First-principles data

Crystal & Case & Method & Remark & C-H distance in the transition state (breaking bond) [Å] & H-O distance in the transition state (forming bond) [Å] & Magnitude of the transition state's imaginary frequency (rigid slab) [cm-1] & Net Bader charge on the adsorbate in the transition state [e] & Zero-point correction to the forward barrier [eV] \\
\hline
the reaction Ir(hfac)* + O* → Ir(CF3C(O)CC(CF3)O)* + OH* on Ir(111) & hfac: hexafluoroacetylacetonate & rev-vdW-DF2 & the barrier may be too low, as DFT didn't follow the whole path & 1.59 & 1.11 & 499 & -0.78 & -0.18 \\